Computed values

crystal	space group	system	functional	remark	average DOS within approximately ±0.4 eV of the Fermi level [states/eV per atom]
monoclinic Nb5O12	C2	-0.8% (100) biaxial strain	DFT-PBE	doubtful: the average over energy may be far from the value at the Fermi level itself, and can even change the other way	0.263